Calculated properties

According to PBEsol ΔSCF on HSE06 geometries, a Ge atom (bonded to 2 Si at 2.38 to 2.40 Å and 2 Ge at 2.42 to 2.45 Å; 3.8 Å from the defect's centre; 2.1 Å into the Si0.5Ge0.5 from the interface) at a Ge vacancy (charge -1; spin moment 1 μB; 4.9 Å into the Si0.5Ge0.5 from the interface) in a stack of coherently strained Si₀.₅Ge₀.₅ on (001) silicon (remark: atoms' shifts narrowly missed their lab check; one small model of the interface) has a ΔEB^initial(Ge 2p) vs. the same atom without the defect of -0.19 eV and a contribution of final-state screening to the germanium 2p XPS shift compared with the same atom without the defect of -0.07 eV.